Computed values

XeF₂ adsorbed on a bare GaAs(110) slab, coverage 0.74 per nm², reacted: split into Xe (unbound), F (on Ga) and F (on As), 2 Xe-F bonds opened by r²SCAN+rVV10 → min. d(F–Ga), adsorbate F to surface Ga 1.78 angstrom, min. d(F–As), adsorbate F to surface As 1.77 angstrom